Computed values

Calculations on Sc3Ru2Zn4 (C2/m) with PET-OMat-S (machine-learned potential) yield a Hill shear modulus of 32.21 GPa, an aggregate Young's modulus Y (VRH) of 86.67 GPa, a ν_VRH of 0.345, an aggregate compressional wave velocity VP of 4.607 km/s, a speed of sound (shear waves, polycrystal) of 2.238 km/s and a Debye temperature from elastic constants of 290.2 K.
Calculations on FrK2Ag3Sb2 (R-3m) with r2SCAN yield a Hill shear modulus of 11.53 GPa, an aggregate Young's modulus Y (VRH) of 29.21 GPa, a single-crystal elastic constant C11 of 34.37 GPa, a single-crystal elastic constant C12 of 13.21 GPa and a single-crystal elastic constant C13 of 15.15 GPa.
With vdW-DF-C09, we obtain for Li2SiTe3 (Imm2) a Hill shear modulus of 9.80 GPa, an aggregate Young's modulus Y (VRH) of 26.38 GPa, a ν_VRH of 0.346, an aggregate compressional wave velocity VP of 3.230 km/s and a speed of sound (shear waves, polycrystal) of 1.567 km/s.
Calculations on AuCu2Al (P4/mmm) with MACE-MPA-0 (machine-learned potential) yield a Hill shear modulus of 46.61 GPa, an aggregate Young's modulus Y (VRH) of 125.9 GPa, a single-crystal elastic constant C11 of 176.5 GPa, a single-crystal elastic constant C12 of 128.0 GPa, a single-crystal elastic constant C13 of 118.4 GPa and a single-crystal elastic constant C33 of 184.0 GPa.
With PET-OMat-S (machine-learned potential), we obtain for NiAg3Al3 (R3m) a Hill shear modulus of 30.45 GPa, an aggregate Young's modulus Y (VRH) of 82.61 GPa, a single-crystal elastic constant C11 of 134.1 GPa, a single-crystal elastic constant C12 of 76.45 GPa, a single-crystal elastic constant C13 of 66.77 GPa and a single-crystal elastic constant C33 of 178.4 GPa.
With PET-OMat-S (machine-learned potential), we obtain for TiMo3Co8 (P3m1) a Hill shear modulus of 98.65 GPa, an aggregate Young's modulus Y (VRH) of 252.0 GPa, a single-crystal elastic constant C11 of 349.4 GPa, a single-crystal elastic constant C12 of 116.8 GPa, a single-crystal elastic constant C13 of 113.8 GPa and a single-crystal elastic constant C33 of 312.9 GPa.
With SevenNet-0 (machine-learned potential), we obtain for Y2AuPd3 (P4mm) a Hill shear modulus of 20.77 GPa, an aggregate Young's modulus Y (VRH) of 58.29 GPa, a single-crystal elastic constant C11 of 108.7 GPa, a single-crystal elastic constant C12 of 89.56 GPa, a single-crystal elastic constant C13 of 90.09 GPa and a single-crystal elastic constant C33 of 168.3 GPa.
With SevenNet-0 (machine-learned potential), we obtain for FeIr4Ni2Pd (Pm) a Hill shear modulus of 75.42 GPa, an aggregate Young's modulus Y (VRH) of 206.7 GPa, a ν_VRH of 0.371, an aggregate compressional wave velocity VP of 4.755 km/s, a speed of sound (shear waves, polycrystal) of 2.156 km/s and a Debye temperature from elastic constants of 304.6 K.
Calculations on Mn4CoIr7 (C2) with MACE-MPA-0 (machine-learned potential) (remark: not the ground state) yield a Hill shear modulus of 140.4 GPa, an aggregate Young's modulus Y (VRH) of 351.0 GPa, a ν_VRH of 0.250, an aggregate compressional wave velocity VP of 5.025 km/s, a speed of sound (shear waves, polycrystal) of 2.902 km/s and a Debye temperature from elastic constants of 403.0 K.
With SevenNet-l3i5 (machine-learned potential), we obtain for B4P3As (Amm2) (lattice parameters set to B4P3Sb values) a Hill shear modulus of 72.13 GPa, an aggregate Young's modulus Y (VRH) of 179.9 GPa, a ν_VRH of 0.247, an aggregate compressional wave velocity VP of 8.029 km/s, a speed of sound (shear waves, polycrystal) of 4.655 km/s and a Debye temperature from elastic constants of 651.4 K.
Calculations on InNiGaF6 (P312) with r2SCAN yield a Hill shear modulus of 14.81 GPa, an aggregate Young's modulus Y (VRH) of 39.91 GPa, a maximum local spin moment of 1.754 Bohr magnetons, a ν_VRH of 0.347, an aggregate compressional wave velocity VP of 3.877 km/s and a speed of sound (shear waves, polycrystal) of 1.876 km/s.
With PET-OMat-S (machine-learned potential), we obtain for B6As5Sb (Pm) a Hill shear modulus of 107.1 GPa, an aggregate Young's modulus Y (VRH) of 247.2 GPa, a ν_VRH of 0.154, a Vickers hardness (empirical model) of 16.18 GPa, an aggregate compressional wave velocity VP of 7.038 km/s and a speed of sound (shear waves, polycrystal) of 4.502 km/s.
Calculations on ZrMnRh2 (P4/mmm) with SevenNet-l3i5 (machine-learned potential) yield a Hill shear modulus of 50.83 GPa, an aggregate Young's modulus Y (VRH) of 138.8 GPa, a ν_VRH of 0.366, an aggregate compressional wave velocity VP of 5.104 km/s, a speed of sound (shear waves, polycrystal) of 2.348 km/s and a Debye temperature from elastic constants of 313.6 K.
Calculations on Sc4AsTeSe3 (P1) (P1 ordering) with PET-OMAD-S (machine-learned potential) yield a Hill shear modulus of 40.30 GPa, an aggregate Young's modulus Y (VRH) of 98.73 GPa, a maximum phonon frequency at Γ (simulation cell) of 269.6 1/cm, an energy relative to the Cm ordering of -5.493 meV/atom, a ν_VRH of 0.225 and an aggregate compressional wave velocity VP of 4.740 km/s.
With PET-MAD-S 1.6 (machine-learned potential), we obtain for ordered Hg0.375Cd0.625S0.875Se0.125 (P3m1) a Hill shear modulus of 13.69 GPa, an aggregate Young's modulus Y (VRH) of 38.00 GPa, a single-crystal elastic constant C11 of 76.92 GPa, a single-crystal elastic constant C12 of 50.58 GPa, a single-crystal elastic constant C13 of 41.59 GPa and a single-crystal elastic constant C33 of 86.41 GPa.
Calculations on PbLiSeF (P4/nmm) with PET-MAD-S 1.6 (machine-learned potential) yield a Hill shear modulus of 20.06 GPa, an aggregate Young's modulus Y (VRH) of 52.87 GPa, a single-crystal elastic constant C11 of 91.55 GPa, a single-crystal elastic constant C12 of 28.03 GPa, a single-crystal elastic constant C13 of 33.96 GPa and a single-crystal elastic constant C33 of 64.83 GPa.